Calculated properties

OH-terminated SiO₂(101) (α-cristobalite, single silanols, 4.9 OH nm⁻²), etch step (*NH)SiF(CH3)2 + HCl(g) → *NH2 + SiClF(CH3)2(g) (HCl breaking the last Si-N back bond), 1.63 nm² cell / HSE06-D3(BJ)//r²SCAN+rVV10 with a ωB97M-V cluster correction (remark: not checked against measurements; a proton is already shared or passed in the adsorbed state) / adsorption energy of the pre-reaction complex (negative if exothermic) -0.54 eV
bare β-Si₃N₄(101̄0) slab, etch step HF(g) → F (on 1 Si) + H (on 1 N), with the surface's N-Si parted (HF splitting its H-F bond, starting over Si and N), 1.32 nm² cell / HSE06-D3(BJ)//r²SCAN+rVV10 (remark: not checked against measurements) / adsorption energy of the pre-reaction complex (negative if exothermic) -0.63 eV / product energy relative to the separated reactants -2.62 eV
(2×1)-reconstructed Si(100) carrying one H on every dimer atom, etch step (*Si)2SiCl2 + Cl2(g) → (*Si)SiCl3 + *SiCl (Cl2 breaking the Si-Si back bond; once the site has reacted with 1 HCl), 1.18 nm² cell / r²SCAN+rVV10 (remark: not checked against measurements) / adsorption energy of the unreacted molecule (negative = exothermic) -0.28 eV
Ge(111) with a single hydrogen atom chemisorbed on each first-layer germanium atom, etch step (*Ge)GeH2(OH) + HCl(g) → *GeH + GeH2Cl(OH)(g) (HCl breaking the last Ge-Ge back bond), 1.25 nm² cell / rev-vdW-DF2//r²SCAN+rVV10 (remark: not checked against measurements) / adsorption energy of the pre-reaction complex (negative if exothermic) -0.40 eV / ΔE (separated reactants → separated products) -0.13 eV / energy of reaction from infinitely separated reactants to surface-bound products prior to desorption -0.37 eV / E_des of the gaseous product 0.24 eV
hydroxylated monoclinic HfO2(-111), with 2.3 terminal OH and 2.3 bridging OH per nm², reaction O-H* + Sb(OEt)3 → O-Sb(OEt)2* + EtOH (first ligand exchange), 1.31 nm² cell / HSE06-D3(BJ)//r²SCAN+rVV10 (remark: not checked against measurements; other bonds change too) / precursor-state adsorption energy before reaction (negative = bound) -2.61 eV / ΔE_rxn from the separated reactants to the separated products -1.34 eV / E_rxn with the gaseous product still adsorbed, relative to the separated reactants -2.40 eV / ΔE_des of the gaseous product 1.05 eV